With r2SCAN+rVV10, we obtain for an N atom (in C6H19N3Sb; bonded to H, 2 C and Sb) of reacted Sb(NMe2)3 (turned into C6H19N3Sb (with H from the slab, on O)) on α-cristobalite SiO2(101) with 4.9 single silanols per nm² (coverage 0.61 per nm²) (remark: other products may be lower) an internuclear distance of the nitrogen-hydrogen bond of 1.02 Å, a minimum N–C bond length of 1.46 Å, a longest N–C bond length of 1.48 Å, an internuclear distance of the nitrogen-antimony bond of 2.33 Å and a z coordinate relative to the highest non-hydrogen atom of the slab without adsorbate of 1.7 Å. Calculations on the O atom (of those within 4 Å) whose 1s level changes most at an O vacancy (charge +2) in amorphous oxide with a metal composition of In:Ga:Zn = 1:1:4 with r2SCAN ΔSCF (remark: not checked against measurements; a learned potential made the glass; some sites include a lasting rearrangement of the glass) yield a site-to-site variation (1σ) in the O 1s core-level shift across 16 sites of 0.45 eV. Calculations on a phosphorus–carbon defect pair (P_Si–C_N) in beta-Si₃N₄ in P6₃/m, #176 (in its lowest form at each charge) with HSE06 (remark: the pair may not be bound; not checked against measurements) yield a formation energy change ΔE_form at the VBM for defect charge -2 and a -1.5% hydrostatic change in cell volume of 132 meV, a formation energy change ΔE_form at the VBM for defect charge -2 and a +1.5% hydrostatic change in cell volume of -144 meV, a ΔE_form (-2% biaxial strain, (001) plane, q = -2, E_F at VBM) of 352 meV, a ΔE_form (+2% biaxial strain, (001) plane, q = -2, E_F at VBM) of -480 meV, a formation energy at -1% strain under [100] uniaxial stress relative to the unstrained crystal, charge state -2, energetically most favourable orientation, Fermi level at the valence band maximum of -37 meV and a formation energy at +1% strain under [100] uniaxial stress relative to the unstrained crystal, charge state -2, energetically most favourable orientation, Fermi level at the valence band maximum of -114 meV. With rev-vdW-DF2, we obtain for inward diffusion of H at the ferromagnetic Ni(111) surface (2.1 H atoms/nm², from its most stable site on the surface to that up to 2.15 Å deep) an overall electronic energy barrier (w/o ZPVE) of 0.79 eV, a ZPE correction to the activation energy of 0.02 eV and a pre-exponential factor k_0 of the rate coefficient at 300 °C of 9.1e+12 s⁻¹. With PBEsol on r2SCAN geometries, we obtain for vacancy-mediated migration of palladium in Ni1 Si1 in Pnma, #62 (on Si's site, paired with a vacancy of Si, axes b < a < c) (remark: not checked against measurements; may not be converged with the cell's size; the host rearranges differently round the pair and the lone vacancy) a solute–vacancy binding enthalpy at 0 K (positive when the pair is bound) of 0.10 eV. With rev-vdW-DF2, we obtain for RuF₂(ads) → RuF(ads) + F(ads) on Al-terminated RuAl(100) (remark: the barrier may be too low, as DFT didn't follow the whole path; an earlier saddle may be higher) a length of the breaking Ru-F bond in the transition state of 3.27 Å, a ν_imag of the transition state (magnitude, slab frozen) of 95 cm⁻¹, a total net Bader charge of the adsorbed species in the TS geometry of -3.15 e and a ZPE correction to the forward barrier of -0.03 eV. With ωB97M(2)//PBE0-D3(BJ), we obtain for the gas-phase reaction GaMe2(SiH3) → GaMe(SiH3) + Me (remark: not checked against measurements) a bond dissociation enthalpy, ΔH_298 of 312.8 kJ mol⁻¹. With r2SCAN+rVV10, we obtain for (Al, F) co-doped rutile TiO₂ with 1 Al replacing Ti and 1 F replacing O in 8 formula units (lowest arrangement found, (110) film clamped to the lattice of SnO2, space group P1, the ideal rutile cell's axes a ≤ b) (remark: not checked against measurements) an a-axis length of 4.568 Å, a b-axis length of 4.591 Å, a unit-cell edge length c of 3.201 Å, a formula-unit volume of 33.50 Å³ and a max(abs(α − 90°), abs(β − 90°), abs(γ − 90°)) of 3.3 degrees.